According to r²SCAN, In2Ti2O7 [Pnma] has a formation energy of -2.60 eV per atom. According to HSE, Zn3CoFe8O16 [P-4m2] has a formation energy of -1.70 eV per atom. At the r²SCAN level, Sc2CdO [R-3m] shows a formation energy of -1.68 eV per atom. According to r²SCAN, Ca3InP3 [Pnma] has a formation energy of -1.16 eV per atom.